DFT results

With HSE06, we obtain for a C substitutional on O paired with a Nb substitutional on Hf in monoclinic HfO2 in P21/c a net spin moment (charge +4) of 1 μB, a net spin moment (charge +3) of 0 μB, a net spin moment (charge +2) of 1 μB, a net spin moment (charge -1) of 0 μB, a net spin moment (charge -2) of 1 μB and a net spin moment (charge -3) of 2 μB.
With r²SCAN+rVV10, we obtain for Al2Cs3Sb3 in P21/m a nearest neighbours (Al–Sb) of 2.67 Å and a nearest neighbours (Cs–Sb) of 3.67 Å.
With r2SCAN, we obtain for a (001) slab of LaO6PtSr2 in P21/c (top layer 2 O, then LaPt) a work function of 4.2 eV.
Calculations on antisite La on the Ta sublattice in Ba2LaO6Ta in C2/m with r²SCAN with HSE06 band edges (remark: further charges may be stable) yield a transition level above valence band (-1/-2) of 1.35 eV and a transition level below conduction band (-1/-2) of 3.75 eV.
With r²SCAN+rVV10 with HSE06 band edges, we obtain for a Si substitutional on Al in AlCdSSb in R3m (growth conditions giving the lowest defect formation energy) a formation energy with Fermi level at valence band top (charge +1) of 0.19 eV and a formation energy with Fermi level at valence band top (charge 0) of 1.22 eV.
Calculations on a Pr substitutional on Bi in BiSbTe3 in P2/m (growth conditions giving the lowest defect formation energy) with r²SCAN+rVV10 with HSE06 band edges yield a formation energy with Fermi level in mid gap of 0.60 eV.
Calculations on a (211) slab of Au3La3Sb4 in I-43d (top layer Au, then 2 Sb, from the bulk band edges) with r²SCAN+rVV10 yield an electron affinity of 4.4 eV.
Calculations on a (112) slab of O8SnZr3 in I-42m (top layer O, then O and 2 O, from the bulk band edges) with HSE06 yield an electron affinity of 2.7 eV.
Calculations on a self-trapped hole (STH) in BaGeO6Te in P-6c2 with r2SCAN yield a trapping energy of 0.85 eV, a level above valence band of 2.52 eV and a distortion energy of 1.67 eV.
Calculations on a (31-2) slab of Bi2MnSe4 in C2/m (top layer Se, then Bi) with r²SCAN+rVV10 yield an outer atoms move out from slab middle (Se) of 0.15 Å.
Calculations on Ti vacancy in BaSr3Ti4O12 in P4/mmm (site 2h at 0.5 0.5 0.13, in the growth that favours it most) with r²SCAN with HSE06 band edges (remark: By its imaginary polar vibration the perfect crystal would distort at 0 K, and these numbers are for the undistorted form) yield a formation energy with Fermi level at valence band top (charge +2) of 3.12 eV, a formation energy with Fermi level at valence band top (charge +1) of 3.67 eV, a formation energy with Fermi level at valence band top (charge 0) of 4.75 eV, a formation energy with Fermi level at valence band top (charge -1) of 6.09 eV, a formation energy with Fermi level at valence band top (charge -2) of 7.75 eV and a formation energy with Fermi level at valence band top (charge -4) of 9.52 eV.
With HSE06, we obtain for diffusion of interstitial As in rutile GeO2 in P42/mnm (3+ charge state) a migration barrier (along [0 1 0]) of 1.83 eV.